Formula, Space group, Case, Functional, Result
orthorhombic Zr2ZnIn, "Pmmm, #47", -, PET-OMAD-S (machine-learned potential), V/N 19.5 A^3/atom
rhombohedral NaAlSn2O6, "R3, #146", -, DFT-r2SCAN, V/N 11.2 A^3/atom
(100)-oriented tetragonal Rh2AgGa2 surface, "P4/mbm, #127", 10.6 Å thick layer, r²SCAN+D3(BJ)-ATM, work function φ 4.50 eV
rhombohedral Ti7NbN8, "R-3m, #166", "H substituting for N (site 2 of 4), with 12.5% hydrogen", DFT-HSE06, electronic density of states near the Fermi level (within about 0.4 eV) 0.305 states/eV per atom